DFT (PBE) run on CuGaLaS4 (I4mm, tetragonal), P = 15 GPa finished: mean density of states in a window of roughly ±0.2 eV centred on EF = 0.371 states/eV per atom